SnCdAg2STe3 (Cm), ε_[010] = -1%, uniaxial by PET-OMat-S (machine-learned potential) => minimum optical phonon frequency ω_min at the Γ point (imaginary modes negative) 28.91 cm^-1
MgCd2ZnTe4 (R3m) by DFT (PBEsol) => minimum optical phonon frequency ω_min at the Γ point (imaginary modes negative) 23.89 cm^-1